Computed values

crystal & space group & method & result \\
\hline
monoclinic potassium zinc rhodium fluoride K$_2$Zn$_3$RhF$_{12}$ & C2/m & HSE06 hybrid DFT & calculated least direct gap 1.46 eV \\
monoclinic rubidium potassium gold arsenide Rb$_3$KAu$_2$As$_2$ & Pm & HSE06 hybrid DFT & calculated least direct gap 1.55 eV; calculated band gap with spin-orbit coupling 1.47 eV; calculated least direct gap with spin-orbit coupling 1.47 eV \\
monoclinic KCr(C$_2$O$_4$)$_2$·2H$_2$O & C2/m & HSE06 hybrid DFT & calculated least direct gap 5.13 eV \\
orthorhombic Au$_2$CsSbSe$_4$ & I222 & HSE06 hybrid DFT & calculated least direct gap 1.60 eV; calculated band gap with spin-orbit coupling 1.57 eV; calculated least direct gap with spin-orbit coupling 1.57 eV \\
zinc-blende beryllium polonide & F$\bar{4}$3m & HSE06 hybrid DFT & calculated least direct gap 2.45 eV; calculated band gap with spin-orbit coupling 1.40 eV; calculated least direct gap with spin-orbit coupling 1.63 eV \\
monoclinic barium strontium calcium sulfide Ba$_2$Sr$_3$CaS$_6$ & C2/m & HSE06 hybrid DFT & calculated least direct gap 3.62 eV; calculated band gap with spin-orbit coupling 3.25 eV \\
BaNiF4 & Cmc21 & HSE06 hybrid DFT & calculated least direct gap 6.17 eV \\
RbAgReBr6 & P-31c & r2SCAN+rVV10 & calculated least direct gap 1.63 eV; calculated band gap with spin-orbit coupling 1.42 eV \\
monoclinic gadolinium zirconate (Gd$_2$Zr$_2$O$_7$) & P2$_1$/c & HSE06 hybrid DFT & calculated least direct gap 5.52 eV \\
monoclinic potassium radium uranium oxide K$_3$Ra$_2$UO$_6$ & C2/m & HSE06 hybrid DFT & calculated least direct gap 3.06 eV \\
trigonal thallium molybdenum fluoride Tl$_2$MoF$_6$ & P$\bar{3}$m1 & HSE06 hybrid DFT & calculated least direct gap 2.22 eV \\
rhombohedral calcium hafnate (CaHfO$_3$) & R$\bar{3}$ & GW (G0W0@r2SCAN) & calculated least direct gap 7.42 eV; quasiparticle weight at valence top 0.78; quasiparticle weight at conduction bottom 0.85; calculated band gap with spin-orbit coupling 7.33 eV; calculated least direct gap with spin-orbit coupling 7.41 eV \\
orthorhombic sodium lithium plutonium sulfide NaLiPu$_2$S$_4$ & Cmcm & HSE06 hybrid DFT & calculated least direct gap 2.14 eV \\
tetragonal calcium tin sulfide Ca$_4$SnS$_5$ & I4 & HSE06 hybrid DFT & calculated least direct gap 2.34 eV; calculated band gap with spin-orbit coupling 2.12 eV; calculated least direct gap with spin-orbit coupling 2.28 eV \\
monoclinic CuO$_7$P$_2$Pb & P2$_1$/c & HSE06 hybrid DFT & calculated least direct gap 3.96 eV; calculated band gap with spin-orbit coupling 3.93 eV \\
Ba3LuCrS6 & R-3c & HSE06 hybrid DFT & calculated least direct gap 2.93 eV \\
trigonal rubidium lithium plutonium oxide Rb$_3$LiPu$_2$O$_9$ & P$\bar{3}$m1 & r2SCAN+U & calculated least direct gap 1.68 eV; calculated band gap with spin-orbit coupling 1.25 eV \\
cubic radium protactinium americium oxide Ra$_2$PaAmO$_6$ & Fm$\bar{3}$m & HSE06 hybrid DFT & calculated least direct gap 3.29 eV \\
monoclinic bismuth gallium aluminum oxide BiGaAl$_2$O$_6$ & C2/c & HSE06 hybrid DFT & calculated least direct gap 4.14 eV; calculated band gap with spin-orbit coupling 3.55 eV; calculated least direct gap with spin-orbit coupling 3.61 eV \\
hexagonal BCa$_3$O$_3$Sb & P6$_3$/mmc & HSE06 hybrid DFT & calculated least direct gap 3.22 eV; calculated band gap with spin-orbit coupling 2.72 eV; calculated least direct gap with spin-orbit coupling 3.06 eV \\
orthorhombic sodium aluminum titanium oxide NaAl$_5$Ti$_2$O$_{12}$ & Pbam & HSE06 hybrid DFT & calculated least direct gap 4.50 eV; calculated band gap with spin-orbit coupling 4.50 eV \\
monoclinic silver tin fluoride AgSnF$_5$ & C2/c & HSE06 hybrid DFT & calculated least direct gap 3.27 eV; calculated band gap with spin-orbit coupling 3.19 eV; calculated least direct gap with spin-orbit coupling 3.19 eV \\
Tl2GeOS2 & P-1 & HSE06 hybrid DFT & calculated least direct gap 2.94 eV; calculated band gap with spin-orbit coupling 2.55 eV; calculated least direct gap with spin-orbit coupling 2.75 eV \\
rhombohedral plutonium niobium oxide PuNbO$_6$ & R$\bar{3}$ & HSE06 hybrid DFT & calculated least direct gap 2.42 eV \\